DFT results

r2SCAN predicts that the (110) surface of PdNbTiHf (space group No. 99) (4.6-Å-thick slab) has a surface energy of 1.9 J/m^2.
r2SCAN predicts that the (110) surface of Nb2W3Mo6 (space group C2/m) (8.8 Å film) has a surface energy of 3.2 J/m^2.
r2SCAN gives the (010) surface of BaPt2GeBi (space group No. 11) (9.3-Å-thick slab) a surface energy of 0.6 J/m^2.
PBEsol gives the (10-10) surface of Au4MgCa2Sr (space group No. 166) (7.2-Å-thick slab) a surface energy of 0.8 J/m^2.